{"compound": "gas-phase reaction HF + cyclo[CH2SiH2CH2SiH2] → CH3SiH2CH2SiH2F", "system": "second reactant: a molecular model of a carbosilane ring of two Si; surface modeled: a low-k organosilicate", "method": "transition-state theory with Eckart tunneling on PW6B95-D3(BJ)//ωB97X-D3(BJ)", "remark": "not checked against measurements", "log₁₀[k∞(100 °C)/(cm³ molec⁻¹ s⁻¹)]": -26.3, "log₁₀[k∞(200 °C)/(cm³ molec⁻¹ s⁻¹)]": -23.5, "log₁₀[k∞(300 °C)/(cm³ molec⁻¹ s⁻¹)]": -21.5, "log₁₀[k∞(400 °C)/(cm³ molec⁻¹ s⁻¹)]": -20.2}
{"compound": "the gas-phase silylation Pt(CH3)2(CO)2 + SiH4 → Pt(SiH3)(CH3)(CO)2 + CH4", "method": "transition-state theory with Eckart tunneling on ωB97M-V//ωB97X-D3(BJ)", "remark": "not checked against measurements", "log₁₀[k∞(100 °C)/(cm³ molec⁻¹ s⁻¹)]": -27.0, "log₁₀[k∞(200 °C)/(cm³ molec⁻¹ s⁻¹)]": -24.1, "log₁₀[k∞(300 °C)/(cm³ molec⁻¹ s⁻¹)]": -22.3, "log₁₀[k∞(400 °C)/(cm³ molec⁻¹ s⁻¹)]": -20.9}
{"compound": "gas-phase reaction HfCl4 + SiH3OH → Hf(OSiH3)Cl3 + HCl", "system": "second reactant: a molecular model of a lone silanol, in its smallest model; surface modeled: silica", "method": "transition-state theory with Eckart tunneling on r²SCAN-D4//ωB97X-D3(BJ)", "remark": "not checked against measurements", "log₁₀[k∞(100 °C)/(cm³ molec⁻¹ s⁻¹)]": -12.8, "log₁₀[k∞(200 °C)/(cm³ molec⁻¹ s⁻¹)]": -13.1, "log₁₀[k∞(300 °C)/(cm³ molec⁻¹ s⁻¹)]": -13.3, "log₁₀[k∞(400 °C)/(cm³ molec⁻¹ s⁻¹)]": -13.4}
{"compound": "the gas-phase silylation Al(CH3)2Cl + SiHCl3 → Al(SiCl3)(CH3)2 + HCl", "method": "transition-state theory with Eckart tunneling on ωB97M-V//ωB97X-D3(BJ)", "remark": "not checked against measurements", "log₁₀[k∞(100 °C)/(cm³ molec⁻¹ s⁻¹)]": -37.7, "log₁₀[k∞(200 °C)/(cm³ molec⁻¹ s⁻¹)]": -32.9, "log₁₀[k∞(300 °C)/(cm³ molec⁻¹ s⁻¹)]": -29.7, "log₁₀[k∞(400 °C)/(cm³ molec⁻¹ s⁻¹)]": -27.4}
{"compound": "the gas-phase reaction Hf(CH3)2Cp2 + cyclo[NHSiH2NHSiH2] → Hf(NHSiH2NHSiH2CH3)(CH3)Cp2", "system": "second reactant: a molecular model of a silazane ring of two Si; surface modeled: silicon nitride", "method": "transition-state theory with Eckart tunneling on ωB97M-V//ωB97X-D3(BJ)", "remark": "not checked against measurements; a structure keeps a stray imaginary mode", "log₁₀[k∞(100 °C)/(cm³ molec⁻¹ s⁻¹)]": -24.5, "log₁₀[k∞(200 °C)/(cm³ molec⁻¹ s⁻¹)]": -23.0, "log₁₀[k∞(300 °C)/(cm³ molec⁻¹ s⁻¹)]": -22.0, "log₁₀[k∞(400 °C)/(cm³ molec⁻¹ s⁻¹)]": -21.2}
{"compound": "gas-phase abstraction from MoO₂Cl₂ by SiCl₃ to form MoO₂Cl and SiCl₄", "method": "transition-state theory with Eckart tunneling on r²SCAN-D4//ωB97X-D3(BJ)", "remark": "not checked against measurements; overstated, as the saddle lies below the reactants", "log₁₀[k∞(100 °C)/(cm³ molec⁻¹ s⁻¹)]": -15.8, "log₁₀[k∞(200 °C)/(cm³ molec⁻¹ s⁻¹)]": -15.8, "log₁₀[k∞(300 °C)/(cm³ molec⁻¹ s⁻¹)]": -15.7, "log₁₀[k∞(400 °C)/(cm³ molec⁻¹ s⁻¹)]": -15.6}
{"compound": "gas-phase oxidative addition Pt(CH3)2(cod) + Si2H6 → Pt(SiH3)2(CH3)2(cod)", "system": "cod: 1,5-cyclooctadiene", "method": "transition-state theory with Eckart tunneling on r²SCAN-D4//ωB97X-D3(BJ)", "remark": "the same calculation in ωB97M-V missed its lab check on rates; may be far slower at low pressure", "log₁₀[k∞(100 °C)/(cm³ molec⁻¹ s⁻¹)]": -26.8, "log₁₀[k∞(200 °C)/(cm³ molec⁻¹ s⁻¹)]": -24.5, "log₁₀[k∞(300 °C)/(cm³ molec⁻¹ s⁻¹)]": -22.9, "log₁₀[k∞(400 °C)/(cm³ molec⁻¹ s⁻¹)]": -21.8}
{"compound": "the gas-phase ligand exchange WOCl4 + SiH2Cl2 → WH(O)Cl3 + SiHCl3", "method": "transition-state theory with Eckart tunneling on PBE0-D3(BJ)//ωB97X-D3(BJ)", "remark": "not checked against measurements", "log₁₀[k∞(100 °C)/(cm³ molec⁻¹ s⁻¹)]": -24.8, "log₁₀[k∞(200 °C)/(cm³ molec⁻¹ s⁻¹)]": -22.7, "log₁₀[k∞(300 °C)/(cm³ molec⁻¹ s⁻¹)]": -21.4, "log₁₀[k∞(400 °C)/(cm³ molec⁻¹ s⁻¹)]": -20.5}
{"compound": "the gas-phase reaction Hf(CH3O)3Cp + SiH(NH2)3 → HfH(CH3O)3 + Si(NH2)3(cyclo[CHCHCHCHCH])", "system": "second reactant: a molecular model of a hydride on nitride; surface modeled: silicon nitride", "method": "transition-state theory with Eckart tunneling on PBE0-D3(BJ)//ωB97X-D3(BJ)", "remark": "not checked against measurements; another of the model's groups binds in the highest saddle, which may lie too low", "log₁₀[k∞(100 °C)/(cm³ molec⁻¹ s⁻¹)]": -29.7, "log₁₀[k∞(200 °C)/(cm³ molec⁻¹ s⁻¹)]": -27.0, "log₁₀[k∞(300 °C)/(cm³ molec⁻¹ s⁻¹)]": -25.2, "log₁₀[k∞(400 °C)/(cm³ molec⁻¹ s⁻¹)]": -23.9}
{"compound": "gas-phase addition pathway from MoOF₄ + N₂H₄ to Mo(NH₂NH)(OH)F₄", "method": "transition-state theory with Eckart tunneling on CCSD(T)//ωB97X-D3(BJ)", "remark": "not checked against measurements; may be far slower at low pressure; its basis overbinds saddles with such heavy atoms, so the barrier is probably too low", "log₁₀[k∞(100 °C)/(cm³ molec⁻¹ s⁻¹)]": -23.3, "log₁₀[k∞(200 °C)/(cm³ molec⁻¹ s⁻¹)]": -21.7, "log₁₀[k∞(300 °C)/(cm³ molec⁻¹ s⁻¹)]": -20.6, "log₁₀[k∞(400 °C)/(cm³ molec⁻¹ s⁻¹)]": -19.7}
{"compound": "the gas-phase reaction Si(CH3)3(NHSi(CH3)3) + SiH3NHSiH3 → Si(CH3)3(N(SiH3)2) + Si(CH3)3(NH2)", "system": "second reactant: a molecular model of an imide bridge; surface modeled: silicon nitride", "method": "transition-state theory with Eckart tunneling on PW6B95-D3(BJ)//ωB97X-D3(BJ)", "remark": "not checked against measurements", "log₁₀[k∞(100 °C)/(cm³ molec⁻¹ s⁻¹)]": -36.1, "log₁₀[k∞(200 °C)/(cm³ molec⁻¹ s⁻¹)]": -32.1, "log₁₀[k∞(300 °C)/(cm³ molec⁻¹ s⁻¹)]": -29.5, "log₁₀[k∞(400 °C)/(cm³ molec⁻¹ s⁻¹)]": -27.6}
{"compound": "gas-phase reaction Al(CH3)3 + B(OH)(OSiH3)2 → Al(OB(OSiH3)2)(CH3)2 + CH4", "system": "second reactant: a molecular model of boron's hydroxyl; surface modeled: silica", "method": "transition-state theory with Eckart tunneling on PW6B95-D3(BJ)//ωB97X-D3(BJ)", "remark": "not checked against measurements; overstated, as the saddle lies below the reactants", "log₁₀[k∞(100 °C)/(cm³ molec⁻¹ s⁻¹)]": -13.7, "log₁₀[k∞(200 °C)/(cm³ molec⁻¹ s⁻¹)]": -14.0, "log₁₀[k∞(300 °C)/(cm³ molec⁻¹ s⁻¹)]": -14.2, "log₁₀[k∞(400 °C)/(cm³ molec⁻¹ s⁻¹)]": -14.3}
{"compound": "the gas-phase protolysis MoOF4 + HN(CH3)2 → MoO(N(CH3)2)F3 + HF", "method": "transition-state theory with Eckart tunneling on ωB97M-V//ωB97X-D3(BJ)", "remark": "this method missed its lab check on rates", "log₁₀[k∞(100 °C)/(cm³ molec⁻¹ s⁻¹)]": -18.0, "log₁₀[k∞(200 °C)/(cm³ molec⁻¹ s⁻¹)]": -17.2, "log₁₀[k∞(300 °C)/(cm³ molec⁻¹ s⁻¹)]": -16.7, "log₁₀[k∞(400 °C)/(cm³ molec⁻¹ s⁻¹)]": -16.3}
{"compound": "gas-phase reaction SiH₂Cl₂ + N₂H₄ → SiH₂ClNHNH₂ + HCl", "method": "transition-state theory with Eckart tunneling on PW6B95-D3(BJ)//ωB97X-D3(BJ)", "remark": "the same calculation in ωB97M-V missed its lab check on rates", "log₁₀[k∞(100 °C)/(cm³ molec⁻¹ s⁻¹)]": -18.8, "log₁₀[k∞(200 °C)/(cm³ molec⁻¹ s⁻¹)]": -17.8, "log₁₀[k∞(300 °C)/(cm³ molec⁻¹ s⁻¹)]": -17.1, "log₁₀[k∞(400 °C)/(cm³ molec⁻¹ s⁻¹)]": -16.6}
{"compound": "gas-phase reaction Si(CH3)2(N(CH3)2)2 + Si(OH)(OSiH3)3 → Si(OH)(CH3)2(N(CH3)2) + Si(OSiH3)3(N(CH3)2)", "system": "second reactant: a molecular model of a lone silanol; surface modeled: silica", "method": "transition-state theory with Eckart tunneling on PW6B95-D3(BJ)//ωB97X-D3(BJ)", "remark": "not checked against measurements", "log₁₀[k∞(100 °C)/(cm³ molec⁻¹ s⁻¹)]": -29.6, "log₁₀[k∞(200 °C)/(cm³ molec⁻¹ s⁻¹)]": -27.4, "log₁₀[k∞(300 °C)/(cm³ molec⁻¹ s⁻¹)]": -25.9, "log₁₀[k∞(400 °C)/(cm³ molec⁻¹ s⁻¹)]": -24.8}
{"compound": "gas-phase ligand exchange Ir(MeCp)(chd) + AlCl3 → Ir(chd)Cl + Al(MeCp)Cl2", "system": "chd: 1,3-cyclohexadiene", "method": "transition-state theory with Eckart tunneling on ωB97M-V//ωB97X-D3(BJ)", "remark": "not checked against measurements; in ωB97M-V at 300 °C it's limited by the products' separation, so only an upper bound", "log₁₀[k∞(100 °C)/(cm³ molec⁻¹ s⁻¹)]": -30.1, "log₁₀[k∞(200 °C)/(cm³ molec⁻¹ s⁻¹)]": -25.4, "log₁₀[k∞(300 °C)/(cm³ molec⁻¹ s⁻¹)]": -22.4, "log₁₀[k∞(400 °C)/(cm³ molec⁻¹ s⁻¹)]": -20.2}